First-principles data

| formula | space group | method | field gradient Vzz (F) [×10²¹ V/m²] | field gradient's asymmetry (F) |
|---|---|---|---|---|
| tetragonal lead fluoroberyllate | No. 141 | DFT (r2SCAN) | 6.69 | 0.50 |